| crystal | system | theory | remark | bond length d(Pt-H) [Å] | min. Pt-Pt bond distance [Å] | largest bond length d(Pt–Pt) [Å] | Pt–Si bond length to the adsorbate [Å] |
|---|---|---|---|---|---|---|---|
| bare Pt(111) | surface Pt atom (bonded to H and 9 Pt, and to Si of the adsorbate; 0.2 Å above the adsorbate-free surface's top heavy atom; one of 6 alike) beside reacted trisilylamine (split into H3NSi3 (on Pt) and 6 × H (on Pt)), coverage 0.94 per nm² | r²SCAN+rVV10 | other products may be lower | 1.76 | 2.75 | 2.97 | 2.30 |